{"compound": "HfTe2", "space_group": "P-3m1", "system": "2D sheet, 1 layer", "method": "PBE+D3(BJ)", "work function [eV]": 4.69}
{"compound": "Bi2Se2S", "space_group": "Pnma", "method": "r2SCAN", "remark": "doubtful: the cell and its end members may not have kept one structure", "energy of mixing from Bi2Se3 and Bi2S3 in the Pnma structure [meV/atom]": 7.716}